{"compound": "GdB3O6", "space_group": "C2/c", "method": "r²SCAN+U ΔSCF, scaled to measurement", "estimated lowest 4f→5d absorption energy of Ce³⁺ [eV]": 4.65}
{"compound": "CaFe2O4-type strontium yttrium oxide", "method": "DD-r²SCANH with spin-orbit coupling", "E_g^dir − E_g (DD-r2SCANH) [eV]": 0.00}
{"compound": "intermetallic Nb₂Al₃", "space_group": "No. 139", "method": "r2SCAN meta-GGA", "formation energy from the elements [eV per atom]": -0.23}
{"compound": "iridium silicide Ir₂Si", "space_group": "No. 62", "system": "(001)-oriented surface", "method": "DFT (PBEsol)", "work function [eV]": 5.10}
{"compound": "intermetallic Nd₄NiGa₁₈", "space_group": "No. 139", "system": "V_Ni× center", "method": "r2SCAN meta-GGA", "remark": "4f moments left out", "vacancy-induced change in total magnetic moment [Bohr magnetons]": 0.00}
{"compound": "barium bismuth indium selenide Ba₂BiInSe₅", "space_group": "No. 36", "method": "r²SCAN+rVV10", "net magnetic moment μ [μB/atom]": 0.00}
{"compound": "orthorhombic LaScO3", "space_group": "Pnma", "system": "(100) surface, against: SiC", "method": "band alignment in G0W0 (on r²SCAN's bands)", "barrier for electrons from cubic SiC by G0W0 [eV]": 4.21, "barrier for holes from cubic SiC by G0W0 [eV]": 0.20, "limiting barrier from cubic SiC by G0W0 [eV]": 0.20}
{"compound": "thallium cadmium triiodide (TlCdI₃)", "space_group": "No. 62", "method": "r2SCAN meta-GGA", "net magnetic moment μ [μB/atom]": 0.00}
{"compound": "La4Bi2O9", "space_group": "P1", "method": "HSE06 hybrid DFT", "formation energy from the elements [eV per atom]": -2.68}
{"compound": "DyMoO₄Br", "space_group": "No. 2", "method": "HSE06 hybrid DFT", "formation energy from the elements [eV per atom]": -2.49}
{"compound": "Ag2GaAlTe4", "space_group": "I-4", "method": "r²SCAN+rVV10", "formation energy from the elements [eV per atom]": -0.35}
{"compound": "defect chalcopyrite cadmium gallium telluride", "method": "the study of doping limits (r²SCAN+rVV10, against HSE06's band edges)", "n-type doping limit below the conduction band minimum [eV]": 0.63, "p-type pinning energy relative to the VBM [eV]": 0.32, "doping limit (lesser of n-type and p-type) [eV]": 0.32}
{"compound": "magnesium zinc oxide MgZnO₂", "space_group": "No. 33", "method": "HSE06 with spin-orbit coupling where it matters, over all directions", "effective mass of electrons [m_e]": 0.33}
{"compound": "calcium magnesium nickel oxide Ca₇Mg₄NiO₁₂", "space_group": "No. 156", "system": "(20-21)-oriented surface", "method": "r2SCAN meta-GGA", "E_surf [J/m^2]": 1.18}
{"compound": "indium niobium vanadium oxide InNb₁₆V₁₅O₈₀", "space_group": "No. 8", "method": "r2SCAN meta-GGA", "density [g/cm^3]": 3.25, "energy relative to competing phases [meV per atom]": 40, "cohesive energy of the solid [eV per atom]": 6.24, "total DOS at the Fermi energy [per eV per atom]": 0.10}
{"compound": "(001)-oriented intermetallic Ba₉In₄ surface", "space_group": "No. 87", "method": "r2SCAN meta-GGA", "E_ad (intact NH₃, r2SCAN) [eV]": -0.58}
{"compound": "CdAlSbSe", "space_group": "No. 160", "method": "HSE06 hybrid DFT", "theoretical direct gap E_g^dir [eV]": 1.27, "theoretical electronic band gap E_g with SOC included [eV]": 1.06}
{"compound": "HgWO4", "space_group": "C2/c", "method": "HSE06 hybrid DFT", "theoretical direct gap E_g^dir [eV]": 4.08, "theoretical electronic band gap E_g with SOC included [eV]": 3.70}
{"compound": "iridium diboride (IrB₂)", "space_group": "No. 59", "system": "single cobalt impurity atom", "method": "DFT (PBEsol)", "cobalt heat of solution [eV]": -0.70, "enthalpy of solution of Co at saturation [eV]": 0.26, "Co solute misfit volume ΔV [Å³]": -4.9}
{"compound": "2H-tantalum disulfide", "method": "r²SCAN+rVV10", "E_exf per unit area [meV/Å^2]": 22.5, "exfoliation energy per unit area without the van der Waals term [meV/Å^2]": 4.27}
{"compound": "hafnium zirconium oxide HfZr₃O₈", "space_group": "No. 121", "method": "HSE06, of the electrons alone, at long wavelengths", "optical anisotropy Δn": 0.102, "refractive index": 2.161}
{"compound": "platinum telluride PtTe", "space_group": "No. 166", "method": "vdW-DF-cx", "formation energy from the elements [eV per atom]": -0.31}
{"compound": "Hg₈Cd₇RhTe₈Se₈", "space_group": "No. 1", "method": "r²SCAN+rVV10", "mean atomic volume [Å^3/atom]": 31.1}
{"compound": "copper cadmium vanadium oxide CuCdVO₄", "space_group": "No. 63", "method": "r2SCAN meta-GGA", "remark": "no self-trapped carrier was found", "energy gain upon hole self-trapping [eV]": 0.00}